Calculated properties

Fr3Cu2AgSb2 in C2/m
functional: PBEsol
volume per atom: 35.3 Å³/atom

Mg2Cd3Se2Te3 in I-4m2
functional: HSE06
calculated VBM–CBM gap: 1.97 eV

inverse Heusler Fe2CoGe, germanium-site titanium, 1 out of 8
functional: r²SCAN
remark: doubtful
unit cell dimension a: 5.714 Å
average distance from the dopant site to its 8 nearest neighbors: 2.483 Å
volume change per atom: 1.317 %

Mn2CoGa in F-43m
functional: BEEF-vdW
average DOS within approximately ±0.4 eV of the Fermi level: 0.907 states/eV per atom
spin polarization ratio near the Fermi energy: -35.50 %
highest spin moment of any atom: 3.336 μB

RuPt5 in P4/mmm, (110) face, 5.8 Å thick film
functional: HSE06
remark: doubtful: it includes the strain energy of another functional's geometry
surface energy per unit area: 2.28 J m⁻²

CdSnPAs in P1
functional: HSE06
calculated largest Eg near the Fermi energy: 0.794 eV
calculated occupied-unoccupied gap: 0.794 eV

Hf2PbC MAX phase, (11-20) face, 8.3 Å thick film
functional: HSE06
workfunction: 3.72 eV

Fr2BiF6 in P-3m1, (10-10) surface, 11.4 Å film
functional: r²SCAN
remark: doubtful: the average over energy may be far from the value at the Fermi level itself, and can even change the other way
average DOS within approximately ±0.2 eV of the Fermi level: 0.575 states/eV per atom